First-principles data

HSEsol gives nickel at the silicon position in wurtzite-derived ZnSiN₂ (1 in 8) a calculated largest eigenvalue gap in the neighborhood of the Fermi level of 1.887 eV, a calculated energy separation between the highest filled and lowest empty states of 0.789 eV, a M_tot per cell of 2 μB and a largest local magnetic moment (spin contribution) of 1.441 μB. optPBE-vdW predicts that the (110) surface of Co₂PtCu₂ (space group Immm) (6.3 Å film) has a N(E) within ~0.2 eV of E_F of 1.047 states/eV per atom, a degree of spin polarisation around E_F of -64.14 % and a largest local magnetic moment (spin contribution) of 1.724 μB. mBEEF predicts that the (001) surface of ScHfNi (space group Pnma) (11.4 Å film) has a N(E) within ~0.2 eV of E_F of 0.909 states/eV per atom. OFR2 predicts that the (001) surface of Zr₂RhAu₆ (space group C2/m) (18.7 Å film) has a vacuum work function of 4.62 eV. HSE06 gives TlHClBr (space group Cm) a calculated band-gap energy of 4.22 eV. r2SCAN predicts that nitrogen at the carbon position in V₃Al₂C (space group P4₁32) (1 in 4) has a N(E) within ~0.4 eV of E_F of 0.497 states/eV per atom. HSE06 predicts that the (110) surface of HfTiCu (space group P4/nmm) (10.8 Å film) has a calculated band-gap energy of 0.00 eV. HSE06 gives a (11-20) film of BaAlSnH (about 11 Å thick (on the ordered crystal's own axes), with I for the outermost H) a CBM depth below vacuum of 3.67 eV. PBEsol predicts that the (110) surface of Y₃Co₂Zn (space group P4/mmm) (4.7 Å film) has a vacuum work function of 2.93 eV. PBEsol gives the (100) surface of BaMnFeAs₂ (space group I-4m2) (5.9 Å film) a surface formation energy of 1.20 J/m2. PBEsol gives a neutral copper monovacancy (10-fold site) in LaNiCu₂ (space group R3m) (32-atom cell) a N(E) within ~0.4 eV of E_F of 0.606 states/eV per atom. PET-MAD-S 1.6 (machine-learned potential) predicts that Ba₂Au₆SiGe (space group P4mm) has a S-wave velocity of the polycrystalline material of 1.491 km/s and a θ_D from the mean sound velocity of 174.6 K. HSE12 predicts that the (101) surface of Ga₈Sn (space group I4/mmm) (8.0 Å film) (remark: doubtful) has a N(E) within ~0.2 eV of E_F of 0.195 states/eV per atom. mBEEF predicts that Ca4SmB3O10 (space group Cm) has a largest local magnetic moment (spin contribution) of 4.984 μB. r2SCAN gives a neutral magnesium-on-ruthenium antisite in Mg₃Ru₃Ga₂B (space group P-62m) (27-atom cell) a N(E) within ~0.4 eV of E_F of 0.346 states/eV per atom. PBEsol+D3 gives the (11-20) surface of CsClF₆ (space group R-3m) (8.6 Å film) a calculated direct gap E_g,dir of 2.636 eV. PBEsol gives Cu substituting for Pd (8-fold site) in BaPd5 (space group P6/mmm) (1 in 30) a substitution energy of 0.13 eV. PBEsol predicts that tin at the indium position (next to 4 As) in ordered InAs₀.₇₅Sb₀.₂₅ (space group Pmm2) (1 in 16) has a calculated energy separation between the highest filled and lowest empty states of 0.000 eV. r2SCAN gives Ge substituting for C in V2AlC MAX phase (space group P63/mmc) (1 in 8) a substitution energy of 5.25 eV. r2SCAN gives TiIrCoSi (space group F-43m) (remark: not the ground state) a net magnetization of 0.50 μB per atom. OFR2 gives a neutral platinum monovacancy in Pt₂CuZn (space group P4/mmm) (32-atom cell, from the pure elements) (remark: doubtful: it includes the strain energy of another functional's geometry) a formation energy E_f of 1.64 eV. vdW-DF2 gives the (110) surface of Y₄Ag₃Zn (space group P4/mmm) (12.6 Å film) (remark: doubtful: it includes the strain energy of another functional's geometry) a surface formation energy of 0.89 J/m2. r2SCAN+SOC gives tin at the aluminum position in Rh₆Al₂B (space group Fm-3m) (1 in 8) a N(E) within ~0.4 eV of E_F of 0.694 states/eV per atom. PBEsol gives Cd₅HgS₃Te₂Se (space group Cm) (remark: doubtful: the gap is so narrow that the bands may be inverted) an effective mass of electrons of 0.05 m_e.